With r2SCAN+rVV10, we obtain for the tetragonal intermetallic WCr(001) surface (space group No. 129) (18.0 Å thick layer) (remark: doubtful: it includes the strain energy of another functional's geometry) a surface energy of 4.5 J/m^2. With PET-OMAD-S (machine-learned potential), we obtain for the tetragonal barium magnesium silver germanide BaMgAgGe2(100) surface (space group No. 119) (6.8 Å thick layer) a surface energy of 0.9 J/m^2. Calculations on the trigonal intermetallic Pt2PdSn6(10-10) surface (space group No. 164) (11.8 Å thick layer) with r²SCAN (remark: doubtful: it includes the strain energy of another functional's geometry) yield a surface energy of 0.8 J/m^2. Calculations on the rhombohedral barium gold phosphide Ba2AuP(11-20) surface (space group No. 160) (6.8 Å thick layer) with HISS+SOC (remark: doubtful: it includes the strain energy of another functional's geometry) yield a surface energy of 0.6 J/m^2.